Simulation summary

Ba2GaBiSb (space group Pmmn) was studied in r2SCAN+rVV10, where its ⟨q_Bader⟩(Ba) equals 1.29 e, its ⟨q_Bader⟩(Ga) equals -0.17 e, its ⟨q_Bader⟩(Bi) equals -1.00 e and its ⟨q_Bader⟩(Sb) equals -1.42 e.
Within r2SCAN+U, tetragonal Cr2Sr3O6 (space group I4/mmm) is found to have a rigidity modulus of 69.8 GPa, an elastic modulus (E) of 177 GPa, a Poisson's ratio (μ) of 0.27, a ρ of 5.11 g/cm^3, a bulk modulus B of 125 GPa and a Ranganathan–Ostoja-Starzewski anisotropy index of 0.35.